Calculated properties

crystal	symmetry	system	functional	remark	result
rhombohedral InGaZnO4 (R3m) with Si substituting for 25% of the Zn (3.1×10²¹ dopants per cm³)	-	crystal with Ga and Zn in separate layers, periodic array of neutral dopants, at the undoped r2SCAN lattice, no spin-orbit coupling	LAK on r²SCAN geometries	the same calculation in HSE06 missed its lab check	calculated change in the band gap (undoped host with as many electrons in jellium) 0.035 eV; rise of the absorption edge (undoped host with as many electrons in jellium) 2.733 eV; optical effective mass (undoped host with as many electrons in jellium) 0.771 m_e; unscreened plasma energy (undoped host with as many electrons in jellium) 3.31 eV
Au	Fm-3m	-	LAK	not checked against measurements	product ρλ of resistivity and mean free path (constant mean free path) 8.51 ×10⁻¹⁶ Ω m²
the gas-phase dissociative electron attachment e⁻ + C2F5Br → CF2Br + CF3⁻	-	parent molecule: bromopentafluoroethane	ωB97M-V//ωB97X-D3(BJ)	not checked against measurements	thermochemical threshold energy at 0 K 2.16 eV
gas-phase dissociative electron attachment e⁻ + 4-MeC6H4NH2 → C7H8N (SMILES Cc1ccc([NH])cc1) + H⁻	-	parent molecule: 4-methylaniline	ωB97M-V//ωB97X-D3(BJ)	not checked against measurements	thermochemical threshold energy at 0 K 3.07 eV
amorphous oxide with a metal composition of In:Ga:Zn = 2:1:3	-	O atom (bonded to 2 In, 1 Ga and 1 Zn; 2.85 Å from the defect) at an O vacancy holding two H (charge +2; as one H on metal and a hydroxyl; the missing O was bonded to 1 In and 3 Zn; nearest metals Zn at 1.7 Å, Zn at 2.2 Å, Zn at 2.2 Å, In at 2.5 Å and Zn at 3.0 Å)	HSE06 on r²SCAN geometries	such values missed their lab check; a learned potential made the glass	quadrupole coupling C_Q of ¹⁷O 1.45 MHz
magnesium- and zirconium-codoped wurtzite Al0.75Sc0.25N, with 4.17% and 4.17% of cation sites occupied, respectively	-	stress-free, one quasi-random Al32Sc12Zr2Mg2N48 cell, single domain	r²SCAN	not checked against measurements	piezoelectric constant e33 2.32 C/m²; piezoelectric constant e31 -0.69 C/m²; piezoelectric constant e15 -0.27 C/m²; piezoelectric constant e31,f of a clamped film -2.00 C/m²
the reaction Ir(acac)3* → Ir(acac)2* + acac* on Ir(111)	-	acac: acetylacetonate	rev-vdW-DF2	this method puts whole depositions too far uphill	reaction energy (each species adsorbed separately) -1.01 eV
Se-substitutional C in freestanding ML InSe	-	-	rev-vdW-DF2	-	most stable charge with Fermi level in mid gap 0.00 e
FeSi-type RuSi	P213	interstitial O	HSE	a further charge may be stable; a lower state may be missing; this method missed its lab check	only stable charge 0.00 e
amorphous gallium zinc oxide with an atomic Ga:Zn ratio of 1:2	-	O atom (bonded to 2 Ga and 1 Zn; 2.76 Å from the defect) at interstitial H (charge -1; as H on metal; nearest metals Zn at 1.7 Å, Zn at 1.7 Å, Zn at 2.6 Å, Ga at 2.6 Å and Zn at 3.4 Å)	LAK on r²SCAN geometries	such values missed their lab check; a learned potential made the glass; usually not the lowest form at this charge	quadrupole coupling C_Q of ¹⁷O 5.31 MHz
the gas-phase oxidative addition Ir(CH2CHCH2)(CO)3 + SiH2Cl2 → Ir(CH2CHCH2)(SiH2Cl)Cl(CO)3	-	-	ωB97X-D3(BJ)	-	reaction entropy at 298 K and 1 bar -161.7 J/(mol K); zero-point contribution to the reaction enthalpy 2.8 kJ/mol
Al at the (20-21)[1-210] symmetric tilt grain boundary in hcp Ru	-	one solute atom per 0.72 nm²	r²SCAN	only its sign was checked against measurements; the host has moments that may be an artifact	Rice-Wang change in the work of separation per solute atom (negative if embrittling) (solute at its most stable site on either fracture surface) -0.60 eV; change in the work of separation per area (solute at its most stable site on either fracture surface) -0.13 J/m²
bare monoclinic HfO2(-111)	-	C atom (in C9H24HfN3; bonded to 3 H and C; C-C 1.52 Å) of the adsorbed product of the step Hf(NEtMe)4 → Hf(NEtMe)3* + NEtMe*, coverage 0.76 per nm²	r²SCAN+rVV10	the product may have lower forms	bond length C-H 1.09 Å; height above the adsorbate-free surface's top heavy atom 1.6 Å
gaseous CH3⁻	-	anion of: methyl radical	ωB97M-V//ωB97X-D3(BJ)	-	ground-state spin multiplicity 1
freestanding (110)-oriented nonpolar Pbcn ZrO2 thin film with a thickness of 4 cation layers	-	indexed on a 5.0 × 5.6 × 5.2 Å cell, with 3 H2O taken up on each face per 39 Å² cell	r²SCAN+rVV10	not checked against measurements; the Pbcn crystal isn't quite a minimum; it may have no barrier to the lower form; only metastable	mean bond length of OH bound to 2 cations (at the surface) 2.18 Å; mean Bader charge of OH bound to 2 cations (at the surface) -0.70 e; mean bond length of OH bound to 3 cations (at the surface) 2.32 Å; mean Bader charge of OH bound to 3 cations (at the surface) -0.72 e; mean Bader charge of H2O bound to no cations (at the surface) 0.00 e
melt-quenched amorphous InGaZnO4 (quench rate 3 K/ps)	-	Ga atom (neighbours O at 1.85, 1.91, 2.00, 2.01 and 2.06 Å; nearest metal In at 3.03 Å; 2.21 Å from the defect) at interstitial H (charge 0; as H on metal; nearest metals Zn at 1.8 Å, Ga at 2.2 Å, Zn at 2.4 Å, Zn at 2.6 Å and Ga at 2.7 Å)	r²SCAN	a learned potential made the glass; this method's Ga and In couplings were 30 to 70% too small in two measured radicals; the isotropic part lacks core polarization; this form is never the stable one in HSE06	isotropic ⁶⁹Ga hyperfine coupling -86.7 MHz; principal ⁶⁹Ga hyperfine value (smallest in size) -84.2 MHz; principal ⁶⁹Ga hyperfine value (middle in size) -86.0 MHz; principal ⁶⁹Ga hyperfine value (largest in size) -89.9 MHz